Simulation summary

## gas-phase reaction C6H5NH2 + cyclo[OSiH2OSiH2] → C6H5NHSiH2OSiH2OH, second reactant: a molecular model of a siloxane ring of two Si; surface modeled: silica
PW6B95-D3(BJ)//ωB97X-D3(BJ) results
remark: not checked against measurements
activation enthalpy at 298 K (from separated reactants, singlet path): 45.8 kJ/mol

## the gas-phase reaction TeH(NEtMe) → Te + HNEtMe
PBE0-D3(BJ) results
remark: not checked against measurements; the products need a change of spin
activation enthalpy at 298 K (one step): 127.7 kJ/mol
activation entropy at 298 K and 1 bar (one step): -6 J/(mol K)

## the gas-phase protolysis HfI4 + HCl → HfClI3 + HI
PBE0-D3(BJ)//ωB97X-D3(BJ) results
remark: the same calculation in ωB97M-V missed its lab check on activation energies
activation enthalpy at 298 K (from separated reactants, singlet path): 12.1 kJ/mol

## gas-phase reaction ZnH(OEt) → Zn + EtOH
r²SCAN-D4//PBE0-D3(BJ) results
remark: not checked against measurements
activation enthalpy at 298 K (one step): 246.1 kJ/mol